Crystal; Space group; Case; Functional; Remark; γ_surf [J/m²]
iron telluride (Fe3Te4); R-3; (01-12) face; r²SCAN; perhaps lowered by a distortion; 0.17